Calculated properties

* decomposition SiH3F* → SiH3* + F* over Ni-terminated δ-Ni2Si(100), indexed with b < a < c: harmonic transition-state theory on RPBE//rev-vdW-DF2 (remark: it probably has a faster way to split; only an estimate, as no saddle converged) log10(kf/s⁻¹) at 200 °C 2.0, log10(kf/s⁻¹) at 300 °C 3.7, log10(kf/s⁻¹) at 400 °C 5.0, log10(k_rev/s⁻¹) at 300 °C, per site at unit coverages 6.4, log10 of the reactive sticking probability at 300 °C -2.5
* reaction Ru(EtCp)2* → Ru(cyclo[C(CHCH3)CHCHCHCH])(EtCp)* + H* on Ru/Si-terminated CsCl-type RuSi(110): harmonic transition-state theory on optB88-vdW//rev-vdW-DF2 (remark: the same calculation in rev-vdW-DF2 missed its lab check on barriers) log10(kf/s⁻¹) at 200 °C 3.6, log10(kf/s⁻¹) at 300 °C 5.2, log10(kf/s⁻¹) at 400 °C 6.2, log10(k_rev/s⁻¹) at 300 °C, per site at unit coverages 7.4, log10 of the reactive sticking probability at 300 °C -3.7